Computed values

Within r2SCAN+rVV10, Sn2La2O5 (R-3m, rhombohedral) is found to have an energy of formation of -2.45 eV/atom.